Computed values

amorphous SiO2 with 4.1 OH per nm², reaction O-H* + Hf(MeCp)2Me(OMe) → O-Hf(MeCp)2(OMe)* + CH4 (Hf(MeCp)2Me(OMe) = methoxo(methyl)bis(methylcyclopentadienyl)hafnium) at a full inhibitor layer of acetic acid (bound by AcOH + OH* → C2H3O2* + H2O; 3.4 per nm²), 1.45 nm² cell, gas at 10 Pa by transition-state theory on r2SCAN+rVV10 (remark: not checked against measurements; one patch of a glass that a learned potential made; the slab has a lower form; with estimated vibrations) => Arrhenius activation energy of the surface reaction starting from the adsorbed state at 250 °C 1.61 eV, base-10 logarithm of the Arrhenius A factor for reaction from the adsorbed precursor state in s⁻¹ at 250 °C 11.5, log10 of the rate constant from the adsorbed state in s⁻¹ at 250 °C -4.0, base-10 logarithm of the reactive sticking coefficient, 250 °C -15.5
OH-terminated amorphous HfO2 (6.7 OH nm⁻²), reaction [C6H13S]* + HfCp(NMe2)3 → NMe2* + [C6H13S]Hf(C5H5)(NMe2)2 (HfCp(NMe2)3 = (cyclopentadienyl)tris(dimethylamido)hafnium) at a full inhibitor layer of hexanethiol (bound by HexSH + OH* → C6H13S* + H2O; 4.2 per nm²), less one molecule per cell,, lateral cell area 1.19 nm², under 10 Pa of gas by transition-state theory on rev-vdW-DF2//r2SCAN+rVV10 (remark: not checked against measurements; from a constrained structure, not a true saddle; one patch of a glass that a learned potential made; with estimated vibrations) => Arrhenius activation energy of the surface reaction starting from the adsorbed state at 250 °C 1.85 eV, log10 of the rate constant from the adsorbed state in s⁻¹ at 250 °C -9.8, log10 of the reverse rate constant in s⁻¹ at 250 °C -4.5, base-10 logarithm of the reactive sticking coefficient, 250 °C -21.9
OH-terminated amorphous Al2O3 (7.2 OH nm⁻²), reaction [C6H5N]H* + MoO2Br2 → [C6H5N]MoO2Br* + HBr at a full inhibitor layer of aniline (bound by aniline + OH* → C6H6N* + H2O; 4.5 per nm²), less one molecule per cell,, lateral cell area 1.11 nm², under 10 Pa of gas by transition-state theory on r2SCAN+rVV10 (remark: not checked against measurements; one patch of a glass that a learned potential made; the slab has a lower form; with estimated vibrations) => Arrhenius activation energy of the surface reaction starting from the adsorbed state at 400 °C 1.17 eV, base-10 logarithm of the Arrhenius A factor for reaction from the adsorbed precursor state in s⁻¹ at 400 °C 13.2, log10 of the rate constant from the adsorbed state in s⁻¹ at 400 °C 4.5, log10 of the reverse rate constant in s⁻¹ at 400 °C 9.3, base-10 logarithm of the reactive sticking coefficient, 400 °C -7.9
amorphous Si3N4 with 4.3 NH2 and 4.3 NH per nm², reaction [C7H5O2]* + Ru(tmm)(CO)3 → [C7H5O2]Ru(tmm)(CO)2* + CO (Ru(tmm)(CO)3 = tricarbonyl(trimethylenemethane)ruthenium) at a full inhibitor layer of benzoic acid (bound by PhCOOH + NH2* → C7H5O2* + NH3; 4.3 per nm²), less one molecule per cell,, 1.16 nm² cell, gas at 10 Pa by transition-state theory on ωB97M-V//r2SCAN+rVV10 (remark: not checked against measurements; its edge-sharing tetrahedra may be unusually reactive; one patch of a glass that a learned potential made; the slab has a lower form; with estimated vibrations) => Arrhenius activation energy of the surface reaction starting from the adsorbed state at 250 °C 1.67 eV, log10 of the rate constant from the adsorbed state in s⁻¹ at 250 °C -2.6, log10 of the reverse rate constant in s⁻¹ at 250 °C 9.9, base-10 logarithm of the reactive sticking coefficient, 250 °C -15.0
clean tungsten (110) surface, reaction Si2Cl6 → Si(SiCl3)Cl2* + Cl* at a full inhibitor layer of (dimethylamino)trimethylsilane (bound by SiMe3(NMe2) → SiC5H14N* + ½ H2; 2.0 per nm²), lateral cell area 1.48 nm², under 10 Pa of gas by transition-state theory on rev-vdW-DF2//r2SCAN+rVV10 (remark: not checked against measurements; from a constrained structure, not a true saddle; the inhibitors move aside, over an unknown barrier; the top may be a constrained point on the way into the layer; with estimated vibrations) => Arrhenius activation energy of the surface reaction starting from the adsorbed state at 400 °C 1.04 eV, log10 of the rate constant from the adsorbed state in s⁻¹ at 400 °C 4.5, base-10 logarithm of the reactive sticking coefficient, 400 °C -10.3
OH-terminated amorphous TiO2 (4.1 OH nm⁻²), reaction O-H* + HfCl4 → O-HfCl3* + HCl at a full inhibitor layer of aniline (bound by aniline + OH* → C6H6N* + H2O; 2.7 per nm²), less one molecule per cell,, lateral cell area 1.46 nm², under 10 Pa of gas by transition-state theory on HSE06-D3(BJ)//r2SCAN+rVV10 (remark: not checked against measurements; one patch of a glass that a learned potential made; with estimated vibrations) => Arrhenius activation energy of the surface reaction starting from the adsorbed state at 250 °C 0.98 eV, log10 of the rate constant from the adsorbed state in s⁻¹ at 250 °C 3.7, log10 of the reverse rate constant in s⁻¹ at 250 °C 12.5, activation energy from the local Arrhenius slope for gaseous product desorption at 250 °C 0.34 eV, 250 °C desorption rate constant of the gaseous product, as log10(k/s⁻¹) 12.6, base-10 logarithm of the reactive sticking coefficient, 250 °C 0.0
amorphous Si2N2O surface terminated with 1.7 NH2, 3.4 OH and 3.4 NH groups per nm², reaction O-H* + HfCl4 → O-HfCl3* + HCl, lateral cell area 1.18 nm², under 10 Pa of gas by transition-state theory on ωB97M-V//r2SCAN+rVV10 (remark: r2SCAN+rVV10 missed its lab check on sticking probabilities; includes a surface proton's move; its edge-sharing tetrahedra may be unusually reactive; one patch of a glass that a learned potential made; the saddle may be that of another motion; the slab has a lower form) => Arrhenius activation energy of the surface reaction starting from the adsorbed state at 250 °C 0.98 eV, log10 of the rate constant from the adsorbed state in s⁻¹ at 250 °C 3.1
bare Ru(0001), reaction [C5H7O2]* + MoCl5 → Cl* + [C5H7O2]MoCl4* at a full inhibitor layer of acetylacetone (enol) (bound by Hacac → C5H7O2* + ½ H2; 2.5 per nm²), 1.57 nm² cell, gas at 10 Pa by transition-state theory on rev-vdW-DF2//r2SCAN+rVV10 (remark: not checked against measurements; from a constrained structure, not a true saddle; the adsorbed precursor is ionized, so this holds only at about one per cell; the top may be a constrained point on the way into the layer; with estimated vibrations) => Arrhenius activation energy of the surface reaction starting from the adsorbed state at 400 °C 0.61 eV, log10 of the rate constant from the adsorbed state in s⁻¹ at 400 °C 7.6, base-10 logarithm of the per-site forward rate in s⁻¹ at 400 °C, assuming no reverse reaction 4.1
clean TiSi2(001) with the C54 structure, reaction Hf(NMe2)4 → C8H23HfN4* + H* (by C-H scission; Hf(NMe2)4 = tetrakis(dimethylamido)hafnium) at a full inhibitor layer of 3-hexyne (bound by hexyne → C6H9* + H*; 2.6 per nm²), less one molecule per cell,, lateral cell area 1.57 nm², under 10 Pa of gas by transition-state theory on r2SCAN+rVV10 (remark: not checked against measurements; from a constrained structure, not a true saddle; the slab has a lower form; with estimated vibrations) => Arrhenius activation energy of the surface reaction starting from the adsorbed state at 250 °C 1.34 eV, base-10 logarithm of the Arrhenius A factor for reaction from the adsorbed precursor state in s⁻¹ at 250 °C 13.1, log10 of the rate constant from the adsorbed state in s⁻¹ at 250 °C 0.2, log10 of the reverse rate constant in s⁻¹ at 250 °C 0.8, base-10 logarithm of the reactive sticking coefficient, 250 °C -5.9
H-terminated Si(110) (one H per top-layer Si atom), reaction Si-H* + GeH4 → Si-GeH3* + H2, lateral cell area 1.25 nm², under 10 Pa of gas by transition-state theory on optB88-vdW//r2SCAN+rVV10 (remark: r2SCAN+rVV10 missed its lab check on sticking probabilities) => Arrhenius activation energy of the surface reaction starting from the adsorbed state at 250 °C 2.16 eV, log10 of the rate constant from the adsorbed state in s⁻¹ at 250 °C -9.0, base-10 logarithm of the reactive sticking coefficient, 250 °C -21.7
clean molybdenum (110) surface, reaction GaMe3 → GaMe2* + Me* (GaMe3 = trimethylgallium) at a full inhibitor layer of (dimethylamino)trimethylsilane (bound by SiMe3(NMe2) → SiC5H14N* + ½ H2; 2.0 per nm²), lateral cell area 1.54 nm², under 10 Pa of gas by transition-state theory on optB88-vdW//r2SCAN+rVV10 (remark: not checked against measurements; from a constrained structure, not a true saddle; the inhibitors move aside, over an unknown barrier; the top may be a constrained point on the way into the layer; with estimated vibrations) => Arrhenius activation energy of the surface reaction starting from the adsorbed state at 250 °C 0.13 eV, log10 of the rate constant from the adsorbed state in s⁻¹ at 250 °C 10.8, log10 of the reverse rate constant in s⁻¹ at 250 °C 1.5, base-10 logarithm of the per-site forward rate in s⁻¹ at 250 °C, assuming no reverse reaction 2.9
clean copper (111) surface, reaction Hf(OtBu)4 → C16H35HfO4* + H* (by C-H scission; Hf(OtBu)4 = tetrakis(tert-butoxo)hafnium) at a full inhibitor layer of butanethiol (bound by BuSH → C4H9S* + ½ H2; 6.1 per nm²), lateral cell area 1.48 nm², under 10 Pa of gas by transition-state theory on optB88-vdW//r2SCAN+rVV10 (remark: not checked against measurements; a surface atom is drawn up, over an unknown barrier; from a constrained structure, not a true saddle; with estimated vibrations) => Arrhenius activation energy of the surface reaction starting from the adsorbed state at 250 °C 3.82 eV, log10 of the rate constant from the adsorbed state in s⁻¹ at 250 °C -25.2, base-10 logarithm of the reactive sticking coefficient, 250 °C -38.5
hydroxylated monoclinic ZrO2(-111) facet bearing 4.5 bridging OH groups per square nanometer, reaction O-H* + MoOCl4 → O-MoOCl3* + HCl, lateral cell area 1.33 nm², under 10 Pa of gas by transition-state theory on HSE06-D3(BJ)//r2SCAN+rVV10 (remark: r2SCAN+rVV10 missed its lab check on sticking probabilities; a lower path may exist; includes a rearrangement of the surface) => Arrhenius activation energy of the surface reaction starting from the adsorbed state at 250 °C 0.39 eV, log10 of the rate constant from the adsorbed state in s⁻¹ at 250 °C 9.1
bare TiC(100) slab, reaction H2 → H* + H*, lateral cell area 1.21 nm², under 10 Pa of gas by transition-state theory on rev-vdW-DF2//r2SCAN+rVV10 (remark: r2SCAN+rVV10 missed its lab check on barriers) => Arrhenius activation energy of the surface reaction starting from the adsorbed state at 250 °C 0.72 eV, log10 of the rate constant from the adsorbed state in s⁻¹ at 250 °C 4.8, log10 of the reverse rate constant in s⁻¹ at 250 °C -1.8, base-10 logarithm of the per-site forward rate in s⁻¹ at 250 °C, assuming no reverse reaction -3.8
OH-terminated amorphous InGaZnO4 (6.9 OH nm⁻²), reaction [C4H9S]* + Ru(EtCp)2 → EtCp* + [C4H9S]Ru(EtCp) (Ru(EtCp)2 = bis(ethylcyclopentadienyl)ruthenium) at a full inhibitor layer of butanethiol (bound by BuSH + OH* → C4H9S* + H2O; 5.2 per nm²), lateral cell area 1.16 nm², under 10 Pa of gas by transition-state theory on HSE06-D3(BJ)//r2SCAN+rVV10 (remark: not checked against measurements; from a constrained structure, not a true saddle; one patch of a glass that a learned potential made; the slab has a lower form; with estimated vibrations) => Arrhenius activation energy of the surface reaction starting from the adsorbed state at 250 °C 3.91 eV, log10 of the rate constant from the adsorbed state in s⁻¹ at 250 °C -25.0, base-10 logarithm of the reactive sticking coefficient, 250 °C -37.4
TiN(111) capped by 1 ML O in the next-layer N positions, with one in three O bearing H, reaction O-H* + Hf(NO3)4 → O-Hf(NO3)3* + HNO3, lateral cell area 0.93 nm², under 10 Pa of gas by transition-state theory on optB88-vdW//r2SCAN+rVV10 (remark: r2SCAN+rVV10 missed its lab check on sticking probabilities; a lower path may exist; includes a rearrangement of the surface) => Arrhenius activation energy of the surface reaction starting from the adsorbed state at 250 °C 1.37 eV, log10 of the rate constant from the adsorbed state in s⁻¹ at 250 °C 0.5
OH-terminated amorphous Ta2O5 (4.7 OH nm⁻²), reaction O-H* + Ru(dmpd)2 → O-Ru(dmpd)* + Hdmpd (Ru(dmpd)2 = bis(2,4-dimethylpentadienyl)ruthenium), lateral cell area 1.27 nm², under 10 Pa of gas by transition-state theory on HSE06-D3(BJ)//r2SCAN+rVV10 (remark: r2SCAN+rVV10 missed its lab check on sticking probabilities; a higher saddle may lie on the way; an upper limit; one patch of a glass that a learned potential made; the slab has a lower form) => Arrhenius activation energy of the surface reaction starting from the adsorbed state at 250 °C 0.46 eV, log10 of the rate constant from the adsorbed state in s⁻¹ at 250 °C 8.1, base-10 logarithm of the reactive sticking coefficient, 250 °C 0.0